When a (210) slab of LaNiZn (#62) (without spin polarization) is calculated with r2SCAN, the surface energy is 0.9 J m-2.
When the (010) surface of Cu(O2)2 (Pnnm) is calculated with r2SCAN+U+rVV10, the surface energy is 0.8 J m-2.